Calculated properties

Formula & Case & Method & Remark & Result \\
\hline
decomposition of surface-bound CH2CH(CH)O to surface-bound CHCH(CH)O and hydrogen adatom on Ir(100) & - & rev-vdW-DF2 & - & transition-state C–H bond length for the bond being broken 1.42 Å; absolute value of the transition-state imaginary frequency, frozen slab 576 cm-1; net adsorbate charge at the transition state from Bader analysis -0.65 e; ZPE difference between transition state and initial state -0.16 eV \\
amorphous In2O3 & O atom (bonded to 3 In; 3.75 Å from the defect) at an O vacancy (charge +2; the missing O was bonded to 4 In; nearest metals In at 2.1 Å, In at 2.1 Å, In at 2.6 Å, In at 3.0 Å and In at 3.5 Å) & r2SCAN & such values missed their lab check; a learned potential made the glass & C_Q(¹⁷O) 5.20 MHz; ηQ 0.36 \\
gaseous CI3 & name: triiodomethyl radical & G0W0@ωB97X-D3(BJ)//ωB97X-D3(BJ) & not checked against measurements & binding energy of occupied level 1, counted from the highest, with levels of like energy grouped 7.8 eV; binding energy of occupied level 2, counted from the highest, with levels of like energy grouped 9.5 eV; binding energy of occupied level 3, counted from the highest, with levels of like energy grouped 9.9 eV; binding energy of occupied level 4, counted from the highest, with levels of like energy grouped 10.3 eV; binding energy of occupied level 5, counted from the highest, with levels of like energy grouped 11.8 eV; binding energy of occupied level 6, counted from the highest, with levels of like energy grouped 12.9 eV \\
α-cristobalite SiO2 (101) with silanol number αOH = 4.9 nm⁻² (single silanols) & V atom (in Cl3V; bonded to 3 Cl, and to 2 O of the surface) of the adsorbed product of the step O-H* + VCl4 → O-VCl3* + HCl, coverage 0.61 per nm² & HSE06 ΔSCF on r2SCAN+rVV10 geometries & not checked against measurements; the product may have lower forms; less sure, as electrons probably drifted into a level that the hole pulls down; about the mean of a spin-split line; less sure for a transition metal in a compound & V 2p3/2 core-electron binding energy shift (ΔCEBE) from V attached to O and 3 Cl in gaseous VOCl3 -1.88 eV \\